Crystal & Case & Functional & Remark & Total energy relative to the wurtzite structure [meV per formula unit] \\
\hline
rock salt ZnO with Se on 2.08% of the anion sites & stress-free, Zn48O47Se cell & r²SCAN+rVV10 & this method missed its lab check & 184.5 \\
magnesium and germanium co-doped zinc blende AlN, 16.7 at.% Mg and 16.7 at.% Ge on the cation sublattice & stress-free, one quasi-random Al32Mg8Ge8N48 cell & r2SCAN & not checked against measurements & 21.7 \\
calcium and tin co-doped zinc blende GaN, 25 at.% Ca and 25 at.% Sn on the cation sublattice & stress-free, one quasi-random Ga24Ca12Sn12N48 cell & LDA & not checked against measurements & 51.4 \\
(Ga, Lu)-codoped AlN in the rocksalt structure (16.7% and 16.7% of cation sites, respectively) & stress-free, one quasi-random Al32Ga8Lu8N48 cell & r2SCAN & the same calculation in r2SCAN+rVV10 missed its lab check & 409.1 \\